According to r²SCAN, Rh$_2$CuSn intermetallic (space group Fm$\bar{3}$m, no. 225) (on the lattice of Rh2CuGe) has a density of states within about 0.2 eV of the Fermi level of 0.327 states/eV per atom and a mean Fermi velocity of 5.954 10⁵ m/s. At the GGA-PBEsol level, barium strontium tantalum oxide (BaSrTa$_2$O$_6$) (space group P4/mmm, no. 123) (+2.4% shear strain between [001] and [110]) shows a density of states within about 0.2 eV of the Fermi level of 0.237 states/eV per atom, an energy relative to the unstrained cell of 1.354 meV/atom and a shear stress of 1.421 GPa. According to vdW-DF2, Sc2Ni2Ga (space group Immm) has a density of states within about 0.2 eV of the Fermi level of 0.772 states/eV per atom. According to GGA-PBEsol, zirconium telluride (ZrTe) (space group Fm$\bar{3}$m, no. 225) has a density of states within about 0.2 eV of the Fermi level of 1.012 states/eV per atom, a mean Fermi velocity of 5.812 10⁵ m/s, a shear modulus (Hill average) of 24.17 GPa, a Young's modulus (Hill average) of 66.90 GPa, an energy relative to the P-6m2 structure of 432.3 meV/atom and a Poisson's ratio (Hill average) of 0.384. According to vdW-DF-cx, VWCN (space group P3m1, no. 156) (+1.6% uniaxial strain along [11-20]) has a density of states within about 0.2 eV of the Fermi level of 0.226 states/eV per atom, a mean Fermi velocity of 2.692 10⁵ m/s, an energy relative to the unstrained cell of 4.220 meV/atom and a uniaxial stress, positive in tension of 8.952 GPa. At the AM05 level, strontium silver lead sulfide (SrAg$_2$PbS$_4$) (space group I$\bar{4}$2m, no. 121) (+1.5% uniaxial strain along [100]) shows a density of states within about 0.2 eV of the Fermi level of 0.581 states/eV per atom. According to LDA, Ni2Te (space group Cmcm) has a density of states within about 0.2 eV of the Fermi level of 1.054 states/eV per atom. At the SCAN level, lanthanum nickel iodide (La$_2$Ni$_2$I) (space group P$\bar{6}$m2, no. 187) shows a density of states within about 0.2 eV of the Fermi level of 0.961 states/eV per atom. At the r²SCAN level, Mo2IrNi (space group P4/mmm) shows a density of states within about 0.2 eV of the Fermi level of 0.667 states/eV per atom, a mean Fermi velocity of 4.286 10⁵ m/s, a Drude plasma energy (mean over directions) of 6.119 eV, a Drude plasma energy (in the basal plane) of 6.552 eV, a Drude plasma energy (along c) of 5.145 eV and a resistivity times mean free path, ρλ (mean over directions) of 8.966 10⁻¹⁶ Ω m². According to r2SCAN+SOC, Au2Al (space group C2/m) has a density of states within about 0.2 eV of the Fermi level of 0.240 states/eV per atom. At the WC level, HfFe$_4$Pd intermetallic (space group F$\bar{4}$3m, no. 216) shows a density of states within about 0.2 eV of the Fermi level of 0.973 states/eV per atom, a spin polarisation near the Fermi level of -27.76 % and a largest spin moment on one atom of 2.070 μB. At the HSE06 level, BaAgAl$_6$ intermetallic (space group P4/mmm, no. 123) shows a density of states within about 0.2 eV of the Fermi level of 0.260 states/eV per atom. According to r²SCAN, ordered W$_{1.5}$Mo$_{0.5}$Ru (space group Cmmm, no. 65) has a density of states within about 0.2 eV of the Fermi level of 0.768 states/eV per atom, a Drude plasma energy (mean over directions) of 4.568 eV and a resistivity times mean free path, ρλ (mean over directions) of 10.14 10⁻¹⁶ Ω m². According to LDA (VWN), ScHfPtZn intermetallic (space group P4mm, no. 99) (remark: doubtful) has a density of states within about 0.2 eV of the Fermi level of 0.527 states/eV per atom and a mean Fermi velocity of 3.744 10⁵ m/s. At the GGA-PBEsol level, AlBAsSb (space group Pmm2, no. 25) (+4.5% uniaxial strain along [001]) shows a density of states within about 0.2 eV of the Fermi level of 0.222 states/eV per atom, a mean Fermi velocity of 4.250 10⁵ m/s, a Drude plasma energy (mean over directions) of 2.591 eV, a resistivity times mean free path, ρλ (mean over directions) of 38.05 10⁻¹⁶ Ω m², an energy relative to the unstrained cell of 14.45 meV/atom and a uniaxial stress, positive in tension of 3.989 GPa. At the GGA-PBEsol level, calcium iridium silver carbide (Ca$_2$IrAgC) (space group P4/mmm, no. 123) shows a density of states within about 0.2 eV of the Fermi level of 0.364 states/eV per atom, a shear modulus (Hill average) of 44.78 GPa, a Young's modulus (Hill average) of 113.9 GPa, an elastic constant C11 of 135.2 GPa, an elastic constant C12 of 15.88 GPa and an elastic constant C13 of 30.95 GPa. According to optB86b-vdW, BaPdCdGa intermetallic (space group R3m, no. 160) (-2% uniaxial strain along [0001]) has a density of states within about 0.2 eV of the Fermi level of 0.639 states/eV per atom and a mean Fermi velocity of 4.500 10⁵ m/s. According to AM05, Ti$_3$AsN (space group P6$_3$/mmc, no. 194) has a density of states within about 0.2 eV of the Fermi level of 1.153 states/eV per atom. At the WC level, Co2Si (space group Fm-3m) (+1% biaxial strain in the (001) plane) shows a density of states within about 0.2 eV of the Fermi level of 1.501 states/eV per atom, a mean Fermi velocity of 2.905 10⁵ m/s, a spin polarisation near the Fermi level of -28.81 % and a largest spin moment on one atom of 0.201 μB. According to r²SCAN, B20 ReSi has a density of states within about 0.2 eV of the Fermi level of 0.615 states/eV per atom. At the rMS-RPBEl level, W$_2$Ru$_2$CuAl$_3$ intermetallic (space group P4mm, no. 99) shows a density of states within about 0.2 eV of the Fermi level of 0.623 states/eV per atom. According to GGA-PBEsol, MoFe5 (space group C2/m) has a density of states within about 0.2 eV of the Fermi level of 0.783 states/eV per atom, a spin polarisation near the Fermi level of 14.98 %, a shear modulus (Hill average) of 95.54 GPa, a Young's modulus (Hill average) of 251.1 GPa, a largest spin moment on one atom of 2.285 μB and a Poisson's ratio (Hill average) of 0.314. According to rev-vdW-DF2, ZrIr$_7$ intermetallic (space group Fm$\bar{3}$m, no. 225) has a density of states within about 0.2 eV of the Fermi level of 0.737 states/eV per atom. At the optB86b-vdW level, IrRhZnGa intermetallic (space group F$\bar{4}$3m, no. 216) (+1.5% biaxial strain in the (110) plane) shows a density of states within about 0.2 eV of the Fermi level of 0.263 states/eV per atom, a mean Fermi velocity of 8.583 10⁵ m/s, an energy relative to the unstrained cell of 6.343 meV/atom and a mean in-plane stress, positive in tension of 5.048 GPa.